compound, symmetry, case, functional, remark, result
Ruddlesden-Popper Sr3Fe2O6, -, -, PBEsol+DMFT, not the ground state, largest lasting moment of a d shell in the paramagnet 4.626 μB; largest instantaneous moment of a d shell 4.661 μB
orthorhombic ZrTiGe2O8, Immm, at 5 GPa, HSE06, -, lowest optical phonon at the zone centre (negative if imaginary) 67.18 cm⁻¹
tetragonal La2Rh4NiPdB2, I4/mmm, -, r2SCAN, -, lattice constant a 6.034 Å; lattice constant c 8.400 Å; density 9.514 g/cm³; mean distance to the nearest neighbour 2.274 Å; shortest distance from Ni to its first shell of neighbours 2.003 Å; longest distance from Ni to its first shell of neighbours 2.003 Å
rhombohedral CaZrN2, R-3m, at 8 GPa, PBEsol on HSE06 bands with spin–orbit coupling, -, electron mobility at 300 K (mean over directions) 425.3 cm²/(V s); electron mobility at 300 K (in the basal plane) 433.5 cm²/(V s); electron mobility at 300 K (along c) 408.9 cm²/(V s); hole mobility at 300 K (mean over directions) 201.8 cm²/(V s); hole mobility at 300 K (in the basal plane) 238.8 cm²/(V s); hole mobility at 300 K (along c) 127.7 cm²/(V s)